{"formula": "tetragonal sodium bismuth fluoride", "sg": "P4/mmm", "xc": "G0W0 with spin-orbit coupling", "calculated band-gap energy [eV]": 6.1}
{"formula": "orthorhombic Mo2C(010)/rhombohedral IrF3(01-12) stack", "xc": "r²SCAN+rVV10", "remark": "this method failed a lab check: work of separation", "work of separation [J/m^2]": 2.86}
{"formula": "I41/amd TiO2(112) on P-4m2 Si3Ge(112) [diamond structure (110)], fit 3", "xc": "r²SCAN+rVV10", "work of separation [J/m^2]": 1.42, "smallest cross-interface atomic separation [Å]": 1.66, "interfacial dipole [eV]": 0.686}
{"formula": "Pmc21 ScAlN2(100) [wurtzite (11-20)] on Pnma Mg2SiO4(100)", "xc": "r²SCAN+rVV10", "work of separation [J/m^2]": 1.45, "smallest cross-interface atomic separation [Å]": 2.04, "interfacial dipole [eV]": 0.767}